Compound & Case & Theory & Remark & Result \\
\hline
F/Nb(110) with 9.8 F atoms nm⁻² adsorbed on the originally clean surface & reaction F(g) → F(surface), in-plane supercell area: 0.92 nm2 & rev-vdW-DF2//r²SCAN+rVV10 & r2SCAN+rVV10 missed its lab check & mean reaction energy (from zero up to this coverage) -5.94 eV \\
initially bare rutile GeO$_{2}$(110) surface at HCl coverage of 3.7 nm⁻² & reaction HCl(g) → HCl(surface, split or whole), in-plane supercell area: 1.07 nm2 & r²SCAN+rVV10 & not checked against measurements; sensitive to the slab's thickness & mean reaction energy (from zero up to this coverage) -1.62 eV; mean reaction energy (from 2.8 per nm² up to this coverage) -1.10 eV \\
initially bare tetragonal SrTiO3(001), TiO2-ended, after replacing 7.4 O per nm² by S & reaction O(surface) + 1/2 S2(g) → S(surface) + 1/2 O2(g), in-plane supercell area: 1.21 nm2 & RPBE//r²SCAN+rVV10 & not checked against measurements; a rebuilt layer, which a real surface needn't reach & mean reaction energy (from zero up to this coverage) 1.65 eV \\
rearranged form of bare monoclinic ZrO2(001), after replacing 2.8 O per nm² by 2 Cl each & reaction O(surface) + Cl2(g) → 2 Cl(surface) + 1/2 O2(g), 1.07 nm² cell & RPBE//r²SCAN+rVV10 & not checked against measurements; a rebuilt layer, which a real surface needn't reach & mean reaction energy (from zero up to this coverage) -0.50 eV \\
initially bare ZrN(100), after adsorbing 28.6 F per nm² & reaction HF(g) → F(surface) + 1/2 H2(g), 0.84 nm² cell & r²SCAN+rVV10 & not checked against measurements; a rebuilt layer, which a real surface needn't reach; its electronic state is in doubt; the slab may be too thin & mean reaction energy (from zero up to this coverage) -1.52 eV \\
initially bare Pd(111), after adsorbing 5.1 Br per nm² & reaction 1/2 Br2(g) → Br(surface), 0.79 nm² cell & rev-vdW-DF2//r²SCAN+rVV10 & r2SCAN+rVV10 missed its lab check; its electronic state is in doubt; r2SCAN+rVV10's magnetism here may be an artefact & mean reaction energy (from zero up to this coverage) -1.81 eV; mean reaction energy (from 3.8 per nm² up to this coverage) -1.71 eV \\
α-quartz SiO2(10-10) with 7.6 vicinal silanols per nm², after adsorbing 3.1 HF per nm² & reaction HF(g) → HF(surface, split or whole), in-plane supercell area: 1.31 nm2 & RPBE//r²SCAN+rVV10 & not checked against measurements & mean reaction energy (from zero up to this coverage) -0.49 eV; mean reaction energy (from 1.5 per nm² up to this coverage) -0.59 eV \\
initially bare Si(111), with adatoms and rest atoms (2×2), after adsorbing 10.4 Br per nm² & reaction HBr(g) → Br(surface) + 1/2 H2(g), 1.53 nm² cell & rev-vdW-DF2//r²SCAN+rVV10 & r2SCAN+rVV10 missed its lab check on metals; a rebuilt layer, which a real surface needn't reach & mean reaction energy (from zero up to this coverage) -1.42 eV \\